Simulation summary

Formula, Space group, Functional, Result, expt.
orthorhombic RhVO4, No. 63, r2SCAN+U, volume 12.0 Å³/atom, -
monoclinic Ca2MgSi2O7, No. 14, HSE06 hybrid DFT, calculated least direct gap 6.43 eV; density 3.00 g/cm³; energy above competing phases 24 meV/atom, "Ca2MgSi2O7 (akermanite, P-421m): density 2.944 g/cm³ (X-ray)"